First-principles data

Formula  System  Method  Remark  Core-level O 1s binding-energy shift (relative to its element's mean in the defect-free film) [eV]
amorphous InGaZnO4 generated with a cooling rate of 3 K/ps  O atom (neighbours Ga at 1.81 Å (which has 4 O), Zn at 1.93 Å (4 O), Ga at 1.95 Å (4 O); 2.59 Å from the defect) at interstitial H (charge -1; as H on metal; nearest metals Ga at 1.6 Å, Zn at 2.0 Å, Zn at 2.4 Å, Ga at 3.1 Å and Zn at 3.1 Å)  LAK ΔSCF on r2SCAN geometries  not checked against measurements; a learned potential made the glass; usually not the lowest form at this charge; without the cell's charged background, about 0.2 eV higher per unit of positive charge  -0.30